Calculations on the (100) surface of TaPd3 (P21/m) (9.5 Å film) with HSE06 yield a theoretical energy gap of 0.0 eV.